Simulation summary

| crystal | case | method | remark | Cu-S distance (Cu with 6 neighbors) [Å] | In-S distance (In with 6 neighbors) [Å] |
|---|---|---|---|---|---|
| a CuInP2S6-type monolayer of CuInP2S6 | at -4% biaxial strain, uniform polarization reversal at fixed lattice, at the transition state | r2SCAN+rVV10 | not checked against measurements | 2.52 | 2.61 |